DFT results

- NbCd2Ag [P4/mmm]: DFT (r2SCAN) resistivity at 300 K 17.9 μΩ cm
- TaW3Nb2 [Cmm2]: DFT (r2SCAN) resistivity at 300 K 13.7 μΩ cm
- La4GaPS2 [P2/m]: DFT (PBEsol) (remark: doubtful) resistivity at 300 K 60.1 μΩ cm
- WTiSi2 [P4mm], at the lattice parameters of WMoSi2: DFT (PBEsol) resistivity at 300 K 16.3 μΩ cm
- Sc4InB2S [P-6m2]: DFT (PBEsol) resistivity at 300 K 64.6 μΩ cm
- Cu4Pt [C2/m]: DFT (PBEsol) (remark: doubtful: it relaxed to a cell whose proportions differ from the given one's by over 8%) resistivity at 300 K 3.0 μΩ cm
- Ru7Al [P-6m2]: DFT (r2SCAN) resistivity at 300 K 12.8 μΩ cm
- Ta2NiAl3 [R-3m]: DFT (r2SCAN) resistivity at 300 K 21.4 μΩ cm
- Hf2ZnGa3 [R-3m]: DFT (PBEsol) resistivity at 300 K 21.5 μΩ cm
- ZrGa2Al [P4/mmm]: DFT (r2SCAN) resistivity at 300 K 14.3 μΩ cm
- ordered W2.5Mo0.5Si [P-4m2], at the lattice parameters of V5MoSi2: DFT (r2SCAN) resistivity at 300 K 8.4 μΩ cm
- MgHfCu2Ga2 [P-3m1]: DFT (r2SCAN) resistivity at 300 K 13.2 μΩ cm
- Ta2C [Pnnm]: DFT (r2SCAN) resistivity at 300 K 21.0 μΩ cm [observed: Ta2C (hexagonal): resistivity = 80 μΩ cm]
- cubic Laves phase NaPt2: DFT (PBEsol) resistivity at 300 K 11.7 μΩ cm
- ZrWGeSi3 [P4mm]: DFT (r2SCAN) resistivity at 300 K 20.3 μΩ cm
- Au3Cu [Pm-3m]: DFT (PBEsol) resistivity at 300 K 4.9 μΩ cm [observed: resistivity = 3.7 μΩ cm (298 K, ordered, phonon part only)]
- BaLuPd2P2 [P-3m1], at the lattice parameters of BaLaPd2P2: DFT (r2SCAN) resistivity at 300 K 26.6 μΩ cm
- ScSnO2 [R-3m]: DFT (PBEsol) resistivity at 300 K 11.5 μΩ cm
- infinite-layer SrCuO2 [P4/mmm], +2.4% uniaxial strain along [110]: DFT (r2SCAN) resistivity at 300 K 13.1 μΩ cm
- Hf2ZrN2 [R-3m]: DFT (PBEsol) resistivity at 300 K 41.5 μΩ cm
- Cu4Ni [C2/m]: DFT (PBEsol) (remark: doubtful: it relaxed to a cell whose proportions differ from the given one's by over 8%) resistivity at 300 K 2.2 μΩ cm [observed: Cu0.8Ni0.2 (alloy, Fm-3m): resistivity = 26 μΩ cm (295 K, as received)]
- W3NbC4 [P-6m2]: DFT (PBEsol) resistivity at 300 K 22.4 μΩ cm
- Ti2AuC [P63/mmc]: DFT (PBEsol) resistivity at 300 K 47.5 μΩ cm
- ZrAuZn2 [Fm-3m]: DFT (PBEsol) (remark: doubtful: two programs disagree under PBEsol) resistivity at 300 K 51.2 μΩ cm
- B11 TiAu [P4/nmm]: DFT (r2SCAN) resistivity at 300 K 16.1 μΩ cm
- BaAu2Cu3 [P6/mmm]: DFT (PBEsol) resistivity at 300 K 15.4 μΩ cm
- Ta4Mo3 [R-3m]: DFT (PBEsol) resistivity at 300 K 8.2 μΩ cm
- BaAgAl3 [I4mm]: DFT (r2SCAN) resistivity at 300 K 24.1 μΩ cm
- La2NiCu3 [Pmm2]: DFT (r2SCAN) resistivity at 300 K 34.2 μΩ cm
- BaGa4Ge3 [P4/mmm]: DFT (PBEsol) resistivity at 300 K 17.3 μΩ cm
- Sc4TiN4 [I4/m]: DFT (PBEsol) resistivity at 300 K 24.9 μΩ cm
- TaZr2MoP4 [Pmm2], at the lattice parameters of TaNb2MoP4: DFT (PBEsol) resistivity at 300 K 89.3 μΩ cm